First-principles data

Q: What does PBE+D3(BJ) give for TiReS2Se2 (No. 6) (biaxially strained by +2% in the (001) plane, cell otherwise fixed)?
A: The mean distance to the nearest neighbour is 2.447 Å, the shortest distance from Ti to its first shell of neighbours is 2.397 Å and the longest distance from Ti to its first shell of neighbours is 2.567 Å.

Q: What does DFT-PBE give for a sheet of In4SSe2Te3 (on the lattice of Sb4SSe2Te3)?
A: The mean distance to the nearest neighbour is 2.687 Å, the height between the outermost atoms is 7.157 Å and the mean distance from the In site to its 6 nearest neighbours is 3.022 Å.

Task: estimate the DFT-PBEsol result for Ti5WC3 (No. 8) (shear strain of +1.12% between the [010] and [100] directions).
Answer: mean distance to the nearest neighbour 2.075 Å, shortest distance from C to its first shell of neighbours 2.046 Å and longest distance from C to its first shell of neighbours 2.129 Å

Task: estimate the DFT-PBEsol result for ordered LaAl1.5In0.5 (No. 25) (biaxially strained by +2% in the (001) plane, cell otherwise fixed).
Answer: mean distance to the nearest neighbour 2.896 Å, shortest distance from In to its first shell of neighbours 2.767 Å and longest distance from In to its first shell of neighbours 2.781 Å

Task: estimate the DFT (r2SCAN) result for CaMgS2 (P4/mmm) (on the lattice of SrMgS2).
Answer: mean distance to the nearest neighbour 2.851 Å and mean distance from the Ca site to its 6 nearest neighbours 2.855 Å

Q: What does DFT-PBE give for Ti6BSi2 (No. 189) (shear strain of +3% between the [1-100] and [0001] directions)?
A: The mean distance to the nearest neighbour is 2.482 Å, the shortest distance from B to its first shell of neighbours is 2.300 Å and the longest distance from B to its first shell of neighbours is 2.336 Å.

Q: What does DFT-PBE give for antiperovskite Sr3SnO (No. 221) (uniaxial ε_[110] = -3%, ε⊥ = 0)?
A: The mean distance to the nearest neighbour is 2.759 Å, the shortest distance from Sr to its first shell of neighbours is 2.551 Å and the longest distance from Sr to its first shell of neighbours is 2.590 Å.

Q: What does DFT-PBE give for MnCd3 (No. 123) (shear strain of +2.25% between the [100] and [001] directions)?
A: The mean distance to the nearest neighbour is 2.965 Å, the shortest distance from Mn to its first shell of neighbours is 2.965 Å and the longest distance from Mn to its first shell of neighbours is 3.139 Å.